First-principles data

Si0.5Ge0.5(100)-(2×1), with one H on each dimer atom, reaction Si-H* + BCl3 → Si-Cl* + BHCl2, 1.22 nm² cell, gas at 10 Pa | transition-state theory on ωB97M-V//r2SCAN+rVV10 (remark: r2SCAN+rVV10 missed its lab check on sticking probabilities; one random arrangement of the alloy; with estimated vibrations) | log10 of the rate constant of the reaction from the adsorbed state in s⁻¹ (250 °C): 4.8
amorphous In-Ga-Zn-O (In:Ga:Zn = 1:3:2), Zn atom (bonded to 5 O; 3.44 Å from the defect) at an O vacancy holding one H (charge -1; as H on metal; the missing O was bonded to 3 Ga; nearest metals Ga at 1.6 Å, Ga at 1.8 Å, Ga at 2.1 Å, Ga at 3.4 Å and Ga at 3.6 Å) | r2SCAN meta-GGA (remark: not checked against measurements; a learned potential made the glass; metals trap two of the electrons, and in HSE06 such forms are almost never as stable as charge +1; without the cell's charged background, about 0.2 eV higher per unit of positive charge; with the core hole its sign may differ) | initial-state Zn 1s binding-energy shift (relative to its element's mean in the defect-free film): -0.15 eV | initial-state Zn 1s binding-energy shift (relative to the same atom without the defect): -0.03 eV
single Cu atom on freestanding 1H-WS2 monolayer with an S divacancy formed by removing the top and bottom S atoms of one column, where it lands, in a periodic sheet of 79 atoms | r2SCAN+rVV10 | highest filled level relative to the vacuum (on the atom's side): -4.81 eV | lowest empty level relative to the vacuum (on the atom's side): -4.39 eV
electron-induced heterolysis Co(CO)(NO)(OH2) → Co(CO)(OH2)⁺ + NO⁻ in the gas phase | PBE0-D3(BJ)//ωB97X-D3(BJ) (remark: not checked against measurements) | thermochemical threshold energy at 0 K: 7.62 eV
Br⁻ loss from gaseous AlBr3(thf) upon electron attachment to leave AlBr2(thf), thf: tetrahydrofuran | ωB97M-V//ωB97X-D3(BJ) (remark: not checked against measurements) | thermochemical threshold energy at 0 K: 1.39 eV
bixbyite In2O3 in Ia-3, Ni on In's site, S6-symmetric In site, charge +1 | r2SCAN meta-GGA | distance from Ni to O (the 6 nearest O): 1.95 Å | stretching force constant between Ni and O (the 6 nearest O): 4.3 eV/Å²
Al2O3 on Al0.25Ga0.75N(0001), O atom (bonded to 3 Al at 1.71 to 1.87 Å; 2.9 Å from the defect's centre; 5.1 Å into the amorphous Al2O3 from the interface at the Ga face (0001) of Al0.25Ga0.75N) at an O vacancy (charge +2; 4.8 Å into the amorphous Al2O3 from the interface at the Ga face (0001) of Al0.25Ga0.75N) in a stack | HSE06 ΔSCF (remark: atoms' shifts narrowly missed their lab check; one small model of the interface; the glass has partly ordered; includes a wider rearrangement of the stack) | core-level O 1s binding-energy shift (relative to the same atom without the defect): 1.50 eV
gaseous SbFBr2⁺, doublet, cation of: dibromofluoroantimony | ωB97X-D3(BJ) | Sb-F distance: 1.865 Å | Sb-Br distance (center to ligand): 2.529 Å | Br-Sb-Br angle: 69 degrees | Br-Sb-F angle: 95 degrees
GaN with 16.7% cation-site Lu doping in the layered-hexagonal (h-BN-type) phase, layers held planar, stress-free, one quasi-random Ga40Lu8N48 cell | r2SCAN+rVV10 | effective coordination number of Ga: 3.6 | mean bond length of Ga: 1.966 Å | effective coordination number of Lu: 4.7 | mean bond length of Lu: 2.192 Å | effective coordination number of N: 3.6 | mean bond length of N: 1.993 Å
α-quartz SiO2(0001) with a geminal silanol density of 9.7 nm⁻², after 6.3 nm⁻² of surface OH was swapped for F, 1.44 nm² cell | r2SCAN+rVV10 (remark: from a provisional projection) | mean ICOHP of the intact back bonds to O before the modification (surface Si bonded to 1 F of the added atoms): -8.92 eV | mean ICOHP of the intact back bonds to O after the modification (surface Si bonded to 1 F of the added atoms): -9.06 eV
LaPd2Ga intermetallic in Pnma, r2SCAN structure, axes c < b < a | PBEsol + Boltzmann transport with a constant relaxation time (remark: the same calculation in r2SCAN missed its lab check on Hall coefficients for a constant mean free path; a component's sign depends on the scattering that is assumed) | ordinary weak-field Hall coefficient at 295 K (negative if electron-like) (field along a): 3.97 ×10⁻¹⁰ m³/C | ordinary weak-field Hall coefficient at 295 K (negative if electron-like) (field along b): 1.07 ×10⁻¹⁰ m³/C | ordinary weak-field Hall coefficient at 295 K (negative if electron-like) (field along c): 4.39 ×10⁻¹⁰ m³/C | ordinary weak-field Hall coefficient at 295 K (negative if electron-like) (averaged over directions): 3.15 ×10⁻¹⁰ m³/C
fluorinated monoclinic HfO2(-111), with 18.3 F per nm², ligand transfer F* + AlCl(CH3)2 → Cl* + AlF(CH3)2, which hands Cl to a top Hf atom (originally bonded to 5 F and 3 O), 1.31 nm² cell | r2SCAN+rVV10 (remark: the starting site has a lower form; the surface is metastable, as it has a lower form) | Cl-Hf distance at the transition state (a bond that the reaction forms): 3.34 Å | Al-F distance at the transition state (a bond that the reaction forms): 2.02 Å | Al-Cl distance at the transition state (a bond that the reaction breaks): 2.84 Å | F-Hf distance at the transition state (a bond that the reaction breaks, shorter of two): 2.20 Å | F-Hf distance at the transition state (a bond that the reaction breaks, longer of two): 2.31 Å | lower bound on the transition state's imaginary frequency: 70 cm-1
RhAl intermetallic in Pm-3m, nickel incorporated on the rhodium sublattice | r2SCAN meta-GGA | relaxation volume (216-site supercell): -2.3 Å³ | distance from the defect atom to the nearest Al atom: 2.55 Å | Bader charge of the Ni defect atom: -1.25 e
Sr7Au3 in P63mc, r2SCAN structure | r2SCAN + Boltzmann transport with a constant relaxation time (remark: this method missed its lab check on Hall coefficients for a constant mean free path) | ordinary weak-field Hall coefficient at 295 K (negative if electron-like) (field along a): -2.69 ×10⁻¹⁰ m³/C | ordinary weak-field Hall coefficient at 295 K (negative if electron-like) (field along c): 22.5 ×10⁻¹⁰ m³/C | ordinary weak-field Hall coefficient at 295 K (negative if electron-like) (averaged over directions): 5.69 ×10⁻¹⁰ m³/C
reaction of adsorbed H2O with adsorbed Cl to give adsorbed HCl and OH on the Si-terminated hexagonal MoSi2(10-11) surface | rev-vdW-DF2 (remark: this method missed its lab check) | activation barrier from the separately adsorbed reactants: 0.48 eV
the reaction CH3CHCH3* → CH3CHCH2* + H* on Al-terminated Al3Ti(110) | r2SCAN+rVV10//rev-vdW-DF2 (remark: the same calculation in rev-vdW-DF2 missed its lab check) | activation barrier from the adsorbed reactant: 1.31 eV